Crystal & Space group & Functional & Net magnetic moment [μB/atom] \\
\hline
Ca2Ni & P-3m1 & r²SCAN & 0.03 \\